DFT results

Crystal, Space group, System, Theory, Remark, Result
a shorted capacitor of tetragonal (P4mm) PbTiO3 (001) between MoO2-ended SrMoO3(001) electrodes, -, "17 cation planes thick, ending in PbO, cubic perovskite SrMoO3 strained to fit the film, abrupt single-domain model, planes counted from the interface that the polarization points away from", r2SCAN+rVV10, not checked against measurements, out-of-plane polar cation–anion displacement in cation layer 7 0.35 Å; out-of-plane polar cation–anion displacement in cation layer 8 0.27 Å; out-of-plane polar cation–anion displacement in cation layer 9 0.34 Å; out-of-plane polar cation–anion displacement in cation layer 10 0.26 Å; out-of-plane polar cation–anion displacement in cation layer 11 0.32 Å; out-of-plane polar cation–anion displacement in cation layer 12 0.23 Å
amorphous SiO2 with 4.1 OH per nm², -, "reaction O-H* + RuO4 → O-RuO3(OH)* at a full inhibitor layer of pivalic acid (bound by tBuCOOH + OH* → C5H9O2* + H2O; 2.8 per nm²), less one molecule per cell,, 1.45 nm² cell, gas at 10 Pa", transition-state theory on optB88-vdW//r2SCAN+rVV10, "not checked against measurements; one patch of a glass that a learned potential made; the product can fall back, so it assumes a further step that takes 1 s; the slab has a lower form; with estimated vibrations", "log10 of the net rate per site in s⁻¹ at 150 °C, ignoring competing reactions -19.2; log10 of the net rate per site in s⁻¹ at 250 °C, ignoring competing reactions -17.9; log10 of the net rate per site in s⁻¹ at 350 °C, ignoring competing reactions -16.9"
the gas-phase dissociative electron attachment e⁻ + AlCl2(NMe3) → AlCl2⁻ + NMe3, -, -, ωB97M-V//ωB97X-D3(BJ), not checked against measurements, thermochemical onset at 0 K -1.06 eV
monoclinic HfO2, P21/c, "Mn on Hf's site, net spin 5 μB at charge +2 and 4 μB at charge +1", HSE06, the spin is unsure, mass-weighted lattice relaxation ΔQ between the +2 and +1 charge states 3.18 amu^½ Å; peak atomic displacement for the +2/+1 charge-state pair 0.16 Å
the reaction CCHCH(O)CH2CC* + O* → CCCH2CH(O)CC* + OH* on W(110), -, -, harmonic transition-state theory on r2SCAN+rVV10//rev-vdW-DF2, the same calculation in rev-vdW-DF2 missed its lab check on barriers, "log₁₀(k_1/s⁻¹), forward step, per site with θ = 1 for each adsorbed reactant, T = 200 °C -7.0; log₁₀(k_1/s⁻¹), forward step, per site with θ = 1 for each adsorbed reactant, T = 300 °C -3.4; log₁₀(k_1/s⁻¹), forward step, per site with θ = 1 for each adsorbed reactant, T = 400 °C -0.9; common logarithm of the rate constant of the back reaction in s⁻¹ per site, at 300 °C and unit coverages 5.4"
amorphous Si3N4 with 4.3 NH2 and 4.3 NH per nm², -, "acetylacetone (enol) adsorbed, 1.16 nm² cell, gas at 10 Pa", transition-state theory on optB88-vdW//r2SCAN+rVV10, not checked against measurements; one patch of a glass that a learned potential made; the slab has a lower form, "log10 of the equilibrium site occupancy (fraction of sites) by the intact molecule at 250 °C, neglecting reactions -6.0"
bare Cu(111) slab, -, "reaction Hf(MeCp)2Me(OMe) → Hf(MeCp)2(OMe)* + Me* (Hf(MeCp)2Me(OMe) = methoxo(methyl)bis(methylcyclopentadienyl)hafnium) at a full inhibitor layer of butanethiol (bound by BuSH → C4H9S* + ½ H2; 6.1 per nm²), 10 Pa gas pressure, 1.48 nm² cell", transition-state theory on optB88-vdW//r2SCAN+rVV10, "not checked against measurements; a surface atom is drawn up, over an unknown barrier; from a constrained structure, not a true saddle; with estimated vibrations", log10(k/s⁻¹) from the adsorbed state at 250 °C -14.8
Ru (ruthenium), "P6₃/mmc, hexagonal", rhenium on a ruthenium site at an I1-type (0001) stacking fault, PBEsol on r2SCAN geometries, not checked against measurements; the reference site may not be converged, "ΔE_seg (site adjacent to the fault plane, nearest position, negative = segregation favored) 0.012 eV; segregation energy at the lowest-energy site near the fault (negative = bound) -0.022 eV"
cubic gallium phosphide, -, "Ga interstitial (Gaᵢ), ground-state configuration in each charge state", HSE06, not checked against measurements, charge-state transition level (3+/2+) referenced to the VBM 0.24 eV; pressure derivative of the (+3/+2) level position above the valence-band maximum -14 meV/GPa; d[E_C − ε(+3/+2)]/dP -7 meV/GPa
Heusler ScNi₂In, -, -, HSE06, "not checked against measurements; this method has a lower state, which isn't used", combined area of the spin-up and spin-down Fermi surfaces 33.7 Å⁻²; Fermi velocity averaged over the Fermi surface 7.12 ×10⁵ m/s; density of states at the Fermi level 0.450 states/(eV atom)
gas-phase electron-impact dissociative ionization TaF₅(NH₃) + e⁻ → NH₃⁺ + TaF₅ + 2e⁻, -, -, r2SCAN-D4//ωB97X-D3(BJ), not checked against measurements, thermochemical onset at 0 K 11.22 eV
gas-phase dissociative electron attachment e⁻ + AsH2Et → AsH2⁻ + C2H5, -, -, ωB97M-V//ωB97X-D3(BJ), not checked against measurements, thermochemical onset at 0 K 1.36 eV
C, Fd-3m, "interstitial Pd, in the lowest form on its migration path", PBEsol, the same calculation in r2SCAN missed its lab check, Ω_rel at q = 0 22.8 Å³
HfO2/SiO2 on Si(001) (model 2), -, Si atom (bonded to 4 O at 1.59 to 1.64 Å; 2.0 Å into the amorphous SiO2 from the SiO2/HfO2 interface nearest the channel's upper face) in a stack, HSE06, one small model of the interface, "q_Si (IAO, ground state) 1.84 e"
individual Ir atom on a free-standing 1H-WSe₂ monolayer in which O occupies one Se site of the upper Se plane, -, at its adsorption site for approach from above, r2SCAN+rVV10, -, Bader charge of Ir -0.14 e; local magnetic moment on the Ir atom from Hirshfeld partitioning 0.52 μ_B; total spin moment M_tot 1 μ_B; minimum Ir–Se separation 2.32 Å; minimum Ir–W separation 2.37 Å
reaction Co(EtCp)2(g) + 2 SiH3N(CH3)2(g) → CoSi2(s) + 2 cyclo[C(CHCH3)CHCHCHCH](g) + 2 HN(CH3)2(g) + 3 H2(g), -, -, RPBE//rev-vdW-DF2, "this method missed its lab check, putting depositions too far uphill", "E_elec(products) − E_elec(reactants) 0.37 eV; reaction free energy ΔG(T = 200 °C, p_i = 1 bar for each gas) -2.32 eV; reaction free energy ΔG(T = 300 °C, p_i = 1 bar for each gas) -2.84 eV; reaction free energy ΔG(T = 400 °C, p_i = 1 bar for each gas) -3.35 eV"
amorphous In-Ga-Zn-O (In:Ga:Zn = 4:1:1), -, "O atom (neighbours Ga at 1.86 Å (which has 4 O), Ga at 1.99 Å (4 O), In at 2.05 Å (4 O); 2.4 Å from the defect) at an O vacancy holding two H (charge 0; as two H on metals; the missing O was bonded to 3 In and 1 Ga; nearest metals In at 2.2 Å, In at 2.2 Å, In at 2.2 Å, Ga at 2.3 Å and In at 3.1 Å)", LAK on r2SCAN geometries, such values missed their lab check; a learned potential made the glass, C_Q(¹⁷O) 4.02 MHz; η_Q 0.29
amorphous InGaZnO4 with 6.9 OH per nm², -, "surface Zn atom (bonded to 4 O; 1.1 Å below the adsorbate-free surface's top heavy atom) beside intact adsorbed MoF6, coverage 0.86 per nm²", PBEsol ΔSCF on r2SCAN+rVV10 geometries, "its lab check passed, but had no case like this; one small patch, and a learned potential made the glass; the surface is metastable, as it has a lower form; at best metastable, as a reacted form is lower; a bond of the surface opens", zinc 2p3/2 core-electron binding energy shift (ΔCEBE) from the same level in the substrate 1.02 eV
B-tantalum pentoxide, "C2/c, monoclinic", "C interstitial defect (Cᵢ), Δμ_i = 0 for all elements, relative to the elemental phases", rev-vdW-DF2 with HSE06 band edges, a lower state may be missing; not checked against measurements, formation energy (E_F = E_g/2) 0.53 eV; favoured charge state with the Fermi energy at the middle of the band gap 4 e
rutile TiO₂ with 1 Ti replaced by V and 1 O by N in a supercell of 8 formula units, -, "lowest-energy config. found, stress = 0, SG Cm, ideal rutile axes, a ≤ b", r2SCAN+rVV10, not checked against measurements; undoped rutile TiO2 comes out much too soft; includes local shifts around the defects, average Ti polar off-centering along a 0.007 Å; average polar shift of Ti in the b direction 0.007 Å; average polar displacement of Ti along c 0.061 Å
Pt (platinum), "Fm3̄m, cubic", "freestanding 0.44-nm-diameter nanowire oriented along the [100] direction, 4 atoms/cell, 300 K, I ∥ wire axis", PBEsol, not checked against measurements, conductance in the ballistic limit (Fermi energy shifted by -0.2 eV) 2.45 G₀; conductance in the ballistic limit (Fermi energy shifted by -0.1 eV) 3.36 G₀; conductance in the ballistic limit (Fermi energy shifted by +0.1 eV) 4.00 G₀; conductance in the ballistic limit (Fermi energy shifted by +0.2 eV) 4.00 G₀
the reaction NH3* + F* → NH2* + HF* on Al-terminated θ-CuAl2(001), -, -, r2SCAN+rVV10//rev-vdW-DF2, not checked against measurements, "surface reaction energy ΔE, each adsorbate in its own cell 1.05 eV"
amorphous-phase Ga₂O₃, -, "O atom (bonded to 3 Ga; 2.93 Å from the defect) at an O vacancy holding one H (charge +1; as H on metal; the missing O was bonded to 3 Ga; nearest metals Ga at 1.8 Å, Ga at 2.0 Å, Ga at 2.3 Å, Ga at 3.1 Å and Ga at 3.2 Å)", r2SCAN, "not checked against measurements; a learned potential made the glass; without the cell's charged background, about 0.2 eV higher per unit of positive charge; with the core hole its sign may differ", "initial-state O 1s binding energy relative to the average for oxygen in the defect-free film 0.28 eV; initial-state contribution to the O 1s binding energy shift, referenced to the same atom with no defect present 0.08 eV"
gas-phase dissociative electron attachment e⁻ + Nb(NtBu)Br → NbBr⁻ + NtBu, -, -, PBE0-D3(BJ)//ωB97X-D3(BJ), not checked against measurements; a ground state's spin is unsure, thermochemical onset at 0 K 4.07 eV